Calculated properties

Calculations on the (0001) surface of Li2MnO2 in P-3m1 (10.5 Å film) with MACE-MPA-0 (machine-learned potential) yield a surface energy σ of 0.48 J m⁻².
With DFT-PBE, we obtain for the (100) surface of FeNiB2 in I-4m2 (5.9 Å film) a surface energy σ of 2.78 J m⁻².